Simulation summary

* SrRh<sub>2</sub>Sb<sub>2</sub> (P3<sub>2</sub>21, #154): DFT (PBEsol) volume 24 A^3/atom
* CoNi<sub>5</sub>Ir (Cm, #8), u: 7.2, double counting: fixed, kelvin: 600: PBEsol+DMFT at 600 K with U = 7.2 eV and a fixed double counting, paramagnetic band gap of the paramagnetic state from DMFT 0.0 eV, m*/m<sub>band</sub> (DMFT) 1.8, electronic specific heat coefficient γ per formula unit from dynamical mean-field theory 63.1 mJ/(mol K²), max. long-lived local moment m<sub>z</sub> (DMFT, PM phase) 1.0 μ_B, max. local √⟨m_z²⟩ (DMFT) 1.67 μ_B
* Rb<sub>2</sub>O (P-62m, #189): DFT (r2SCAN) D<sub>calc</sub> 4.41 g/cm3, decomposition energy (negative if stable) 39 meV atom⁻¹, cohesive energy E<sub>c</sub> 2.47 eV atom⁻¹; vs experimental value: Rb2O (Fm-3m): cohesive energy 2.56 eV per atom (atomization enthalpy at 298 K, from measured heats, thermochemical cycle); Rb2O (fluorite, Fm-3m): density 4.05 g/cm³ (X-ray)
* Mn(AsF<sub>6</sub>)F<sub>2</sub> (C2, #5): r2SCAN+U+rVV10 theoretical VBM–CBM gap 3.0 eV
* P<sub>3</sub>N<sub>3</sub>Br<sub>6</sub>Cl<sub>2</sub> (Cm, #8): r2SCAN+D4 theoretical smallest valence-to-conduction band separation at the same k-point 3.17 eV
* γ-Ag<sub>3</sub>SI: hybrid DFT (HSE06) theoretical smallest valence-to-conduction band separation at the same k-point 1.90 eV; vs experimental value: Ag3SI (α, Im-3m): optical gap 1.47 eV (298 K, quenched, photoacoustic spectroscopy)
* Mn2CoSi (Pnma): r2SCAN+rVV10 formation enthalpy -0.2 eV atom⁻¹
* Li<sub>2</sub>Ni<sub>7</sub> (P-31m, #162), double counting: fixed, kelvin: 600: PBEsol+DMFT at 600 K with a fixed double counting minimum of the magnetic-ion character at the VBM and at the CBM (DMFT, 0 if gapless or if the gap is set by a wide band) 0.0 %
* NaCaVO<sub>4</sub> (Cmcm, #63): r2SCAN+rVV10 D<sub>calc</sub> 3.09 g/cm3, decomposition energy (negative if stable) 10 meV atom⁻¹, cohesive energy E<sub>c</sub> 5.68 eV atom⁻¹
* CaAu2 (Imma): DFT (r2SCAN) modulus of rigidity 16 GPa, elastic modulus 44 GPa
* RbCrCl<sub>4</sub> (P4/mmm, #123): r2SCAN+U net spin moment 0.0 μB/atom
* hexagonal Be<sub>3</sub>N<sub>2</sub>: hybrid DFT (HSE06) formation enthalpy -1.1 eV atom⁻¹; vs experimental value: formation enthalpy -1.184 eV/atom (β, hexagonal, 298 K)
* CsCuH2 (Fd-3m): DFT (r2SCAN) net spin moment 0.0 μB/atom
* CsClF<sub>2</sub> (Ibam, #72): DFT (r2SCAN) D<sub>calc</sub> 3.69 g/cm3, cohesive energy E<sub>c</sub> 2.76 eV atom⁻¹
* YHfSn (Pnma, #62): DFT (r2SCAN) formation enthalpy -0.5 eV atom⁻¹
* KBeH<sub>3</sub> (I4/mmm, #139): DFT (r2SCAN) formation enthalpy -0.3 eV atom⁻¹
* K2PH2 (Imm2): DFT (r2SCAN) D<sub>calc</sub> 1.54 g/cm3, cohesive energy E<sub>c</sub> 2.29 eV atom⁻¹
* Y<sub>2</sub>Te<sub>3</sub> (R-3m, #166): r2SCAN+rVV10 theoretical monolayer E<sub>g</sub>,dir − E<sub>g</sub> 0.71 eV, monolayer ionization potential 6.18 eV, ΔE<sub>vac</sub> across an isolated layer 0.00 eV, theoretical band gap increase from bulk to freestanding monolayer 0.33 eV, net magnetic moment per unit area of a freestanding monolayer 0 μB per nm²
* K<sub>2</sub>AgNbS<sub>4</sub> (I-4, #82): r2SCAN+rVV10 net spin moment 0.0 μB/atom
* RbAgPd2F6 (R32): hybrid DFT (HSE06) theoretical smallest valence-to-conduction band separation at the same k-point 3.94 eV, D<sub>calc</sub> 5.61 g/cm3
* AgBiPd<sub>2</sub>O<sub>6</sub> (Cmmm, #65): r2SCAN+rVV10 highest magnetic moment on any atom 0.17 μ_B, net magnetization 0.03 T, magnitude of the spin polarization at the Fermi level 33 %, magnetic energy difference ΔE = E<sub>other</sub> − E<sub>FM</sub> (lowest-energy other order) 7.3 meV per magnetic atom
* PmAu<sub>5</sub>Zn (P4<sub>2</sub>/mmc, #131): DFT (r2SCAN) formation enthalpy -0.5 eV atom⁻¹
* BaHAt (R-3m, #166): r2SCAN+rVV10 D<sub>calc</sub> 5.27 g/cm3, decomposition energy (negative if stable) 200 meV atom⁻¹
* Eu2O(OH)Cl (C2/m): DFT (PBE) formation enthalpy -2.3 eV atom⁻¹
* NiFeVO<sub>4</sub> (Imma, #74): r2SCAN+U volume 10 A^3/atom
* Ag<sub>2</sub>MgTe<sub>2</sub> (P-3m1, #164): HISS band gap calculated with HISS 1.62 eV, theoretical HISS minimum direct gap minus fundamental gap 0.17 eV
* ReBe<sub>2</sub>BC (P6<sub>3</sub>/mmc, #194), no spin: DFT (r2SCAN) formation enthalpy -0.1 eV atom⁻¹
* antifluorite Na<sub>2</sub>S: DFT (PBE) modulus of rigidity 18.1 GPa, elastic modulus 45 GPa
* Cs<sub>2</sub>MnSnTe<sub>4</sub> (I-42m, #121): DFT (PBE) net spin moment 0.0 μB/atom
* Na<sub>3</sub>Ni<sub>5</sub>O<sub>10</sub>Br<sub>2</sub> (Cm, #8): r2SCAN+rVV10 formation enthalpy -1.2 eV atom⁻¹
* Cs<sub>3</sub>CoFeO<sub>5</sub> (Pm, #6), transition: Curie: r2SCAN linear response, Monte Carlo T<sub>C</sub> (linear response) 541 K
* LiPdH (P4/mmm): DFT (r2SCAN) volume 10 A^3/atom